DFT results

At the rev-vdW-DF2 level, an α-In2Se3/α-In2Se3 bilayer (top layer fourfold side down, bottom layer fourfold side up) undergoing interlayer translation from AcBbA BcCaB to AcBbA CaAbC (+1% in-plane biaxial strain, sites labeled bottom to top, uppercase for anions and lowercase for cations) (remark: not checked against measurements) shows a monolayer (1L) 2D stiffness C11 of 61.9 N/m and a monolayer (1L) 2D stiffness C12 of 23.3 N/m. According to r2SCAN+rVV10, an R-type MoSe2 homobilayer switching from AbA BcB to AbA CaC stacking by interlayer sliding (under 0.5 GPa of vertical compressive stress, atomic planes lettered upward, capitals mark anions) (remark: not checked against measurements) has a monolayer (1L) 2D stiffness C11 of 121.0 N/m and a monolayer (1L) 2D stiffness C12 of 28.0 N/m.